formula; space group; system; theory; calculated smallest direct gap [eV]
ordered Sc0.25Ga0.25Al0.5N; #25; +4.5% biaxial strain in the (001) plane; HSE06; 3.918